First-principles data

According to r2SCAN+U, CaNi3(P2O7)2 (space group No. 14) has a vibrational free energy at 50 K of 92 meV/atom, a vibrational free energy at 100 K of 91 meV/atom, a vibrational free energy at 200 K of 84 meV/atom, a vibrational free energy at 298 K of 71 meV/atom, a vibrational free energy at 600 K of 0.0 meV/atom and a vibrational free energy at 1000 K of -146 meV/atom. At the r2SCAN level, SrPdWO6 (space group No. 149) shows a vibrational free energy at 50 K of 67 meV/atom, a vibrational free energy at 100 K of 65 meV/atom, a vibrational free energy at 200 K of 55 meV/atom, a vibrational free energy at 298 K of 37 meV/atom, a vibrational free energy at 600 K of -53 meV/atom and a vibrational free energy at 1000 K of -227 meV/atom. At the r2SCAN+U level, Cu2NiSiO5 (space group No. 12) shows a vibrational free energy at 50 K of 75 meV/atom, a vibrational free energy at 100 K of 74 meV/atom, a vibrational free energy at 200 K of 66 meV/atom, a vibrational free energy at 298 K of 51 meV/atom, a vibrational free energy at 600 K of -30 meV/atom and a vibrational free energy at 1000 K of -191 meV/atom. At the r2SCAN level, PrAu2Si2 (space group No. 139) shows a vibrational free energy at 50 K of 29 meV/atom, a vibrational free energy at 100 K of 23 meV/atom, a vibrational free energy at 200 K of -1 meV/atom, a vibrational free energy at 298 K of -35 meV/atom, a vibrational free energy at 600 K of -184 meV/atom and a vibrational free energy at 1000 K of -440 meV/atom. At the r2SCAN+U level, Cs2NaFeF6 (space group Fm-3m) shows a vibrational free energy at 50 K of 39 meV/atom, a vibrational free energy at 100 K of 35 meV/atom, a vibrational free energy at 200 K of 18 meV/atom, a vibrational free energy at 298 K of -9 meV/atom, a vibrational free energy at 600 K of -133 meV/atom and a vibrational free energy at 1000 K of -356 meV/atom. According to r2SCAN, chalcopyrite CuAlSe2 (space group I-42d) has a vibrational free energy at 50 K of 34 meV/atom, a vibrational free energy at 100 K of 30 meV/atom, a vibrational free energy at 200 K of 11 meV/atom, a vibrational free energy at 298 K of -19 meV/atom, a vibrational free energy at 600 K of -152 meV/atom and a vibrational free energy at 1000 K of -387 meV/atom. At the r2SCAN level, YIn(AsO4)2 (space group No. 119) shows a vibrational free energy at 50 K of 72 meV/atom, a vibrational free energy at 100 K of 71 meV/atom, a vibrational free energy at 200 K of 62 meV/atom, a vibrational free energy at 298 K of 45 meV/atom, a vibrational free energy at 600 K of -40 meV/atom and a vibrational free energy at 1000 K of -208 meV/atom. According to r2SCAN, YbGa (space group No. 221) has a vibrational free energy at 50 K of 17 meV/atom, a vibrational free energy at 100 K of 9 meV/atom, a vibrational free energy at 200 K of -21 meV/atom, a vibrational free energy at 298 K of -64 meV/atom, a vibrational free energy at 600 K of -238 meV/atom and a vibrational free energy at 1000 K of -529 meV/atom. At the r2SCAN level, Na3BiO4 (space group No. 13) shows a vibrational free energy at 50 K of 53 meV/atom, a vibrational free energy at 100 K of 51 meV/atom, a vibrational free energy at 200 K of 40 meV/atom, a vibrational free energy at 298 K of 21 meV/atom, a vibrational free energy at 600 K of -77 meV/atom and a vibrational free energy at 1000 K of -265 meV/atom. According to r2SCAN+rVV10, MnCr2Se6 (space group No. 12) has a vibrational free energy at 50 K of 30 meV/atom, a vibrational free energy at 100 K of 26 meV/atom, a vibrational free energy at 200 K of 6 meV/atom, a vibrational free energy at 298 K of -24 meV/atom, a vibrational free energy at 600 K of -161 meV/atom and a vibrational free energy at 1000 K of -402 meV/atom. According to r2SCAN, copper(II) tantalate (CuTa2O6) (space group No. 2) has a vibrational free energy at 50 K of 70 meV/atom, a vibrational free energy at 100 K of 68 meV/atom, a vibrational free energy at 200 K of 59 meV/atom, a vibrational free energy at 298 K of 42 meV/atom, a vibrational free energy at 600 K of -45 meV/atom and a vibrational free energy at 1000 K of -215 meV/atom. According to r2SCAN, GaTaO4 (space group C2/m) has a vibrational free energy at 50 K of 71 meV/atom, a vibrational free energy at 100 K of 70 meV/atom, a vibrational free energy at 200 K of 61 meV/atom, a vibrational free energy at 298 K of 45 meV/atom, a vibrational free energy at 600 K of -40 meV/atom and a vibrational free energy at 1000 K of -206 meV/atom. At the r2SCAN level, YCu2 (space group No. 74) shows a vibrational free energy at 50 K of 24 meV/atom, a vibrational free energy at 100 K of 19 meV/atom, a vibrational free energy at 200 K of -4 meV/atom, a vibrational free energy at 298 K of -39 meV/atom, a vibrational free energy at 600 K of -189 meV/atom and a vibrational free energy at 1000 K of -447 meV/atom. At the r2SCAN level, sodium sulfate-III shows a vibrational free energy at 50 K of 80 meV/atom, a vibrational free energy at 100 K of 78 meV/atom, a vibrational free energy at 200 K of 66 meV/atom, a vibrational free energy at 298 K of 47 meV/atom, a vibrational free energy at 600 K of -44 meV/atom and a vibrational free energy at 1000 K of -217 meV/atom. At the r2SCAN+rVV10 level, AgHg2InS4 (space group No. 121) shows a vibrational free energy at 50 K of 27 meV/atom, a vibrational free energy at 100 K of 20 meV/atom, a vibrational free energy at 200 K of -8 meV/atom, a vibrational free energy at 298 K of -45 meV/atom, a vibrational free energy at 600 K of -204 meV/atom and a vibrational free energy at 1000 K of -474 meV/atom. According to r2SCAN, rubidium tetrafluoroborate (RbBF4) (space group No. 62) has a vibrational free energy at 50 K of 71 meV/atom, a vibrational free energy at 100 K of 67 meV/atom, a vibrational free energy at 200 K of 49 meV/atom, a vibrational free energy at 298 K of 24 meV/atom, a vibrational free energy at 600 K of -88 meV/atom and a vibrational free energy at 1000 K of -290 meV/atom. At the r2SCAN+rVV10 level, Ca2SnBr6 (space group No. 162) shows a vibrational free energy at 50 K of 19 meV/atom, a vibrational free energy at 100 K of 11 meV/atom, a vibrational free energy at 200 K of -19 meV/atom, a vibrational free energy at 298 K of -60 meV/atom, a vibrational free energy at 600 K of -231 meV/atom and a vibrational free energy at 1000 K of -518 meV/atom. At the r2SCAN+U level, Co2(SeO3)F2 (space group Pnma) shows a vibrational free energy at 50 K of 60 meV/atom, a vibrational free energy at 100 K of 58 meV/atom, a vibrational free energy at 200 K of 48 meV/atom, a vibrational free energy at 298 K of 30 meV/atom, a vibrational free energy at 600 K of -64 meV/atom and a vibrational free energy at 1000 K of -244 meV/atom. According to r2SCAN+rVV10, Tl2MnHf2Se6 (space group No. 12) has a vibrational free energy at 50 K of 20 meV/atom, a vibrational free energy at 100 K of 12 meV/atom, a vibrational free energy at 200 K of -17 meV/atom, a vibrational free energy at 298 K of -57 meV/atom, a vibrational free energy at 600 K of -226 meV/atom and a vibrational free energy at 1000 K of -509 meV/atom. At the r2SCAN+U level, CaCrP2O7 (space group P-1) shows a vibrational free energy at 50 K of 90 meV/atom, a vibrational free energy at 100 K of 89 meV/atom, a vibrational free energy at 200 K of 81 meV/atom, a vibrational free energy at 298 K of 67 meV/atom, a vibrational free energy at 600 K of -8 meV/atom and a vibrational free energy at 1000 K of -158 meV/atom. At the r2SCAN level, BC8 silicon shows a vibrational free energy at 50 K of 58 meV/atom, a vibrational free energy at 100 K of 57 meV/atom, a vibrational free energy at 200 K of 48 meV/atom, a vibrational free energy at 298 K of 31 meV/atom, a vibrational free energy at 600 K of -59 meV/atom and a vibrational free energy at 1000 K of -234 meV/atom. According to r2SCAN+rVV10, BaErCuSe3 (space group No. 63) has a vibrational free energy at 50 K of 22 meV/atom, a vibrational free energy at 100 K of 16 meV/atom, a vibrational free energy at 200 K of -9 meV/atom, a vibrational free energy at 298 K of -46 meV/atom, a vibrational free energy at 600 K of -203 meV/atom and a vibrational free energy at 1000 K of -472 meV/atom. According to r2SCAN, BaSr2(PO4)2 (space group R-3m) has a vibrational free energy at 50 K of 78 meV/atom, a vibrational free energy at 100 K of 76 meV/atom, a vibrational free energy at 200 K of 65 meV/atom, a vibrational free energy at 298 K of 47 meV/atom, a vibrational free energy at 600 K of -42 meV/atom and a vibrational free energy at 1000 K of -214 meV/atom. According to r2SCAN+U, FeAuF6 (space group No. 148) has a vibrational free energy at 50 K of 49 meV/atom, a vibrational free energy at 100 K of 46 meV/atom, a vibrational free energy at 200 K of 33 meV/atom, a vibrational free energy at 298 K of 11 meV/atom, a vibrational free energy at 600 K of -96 meV/atom and a vibrational free energy at 1000 K of -296 meV/atom.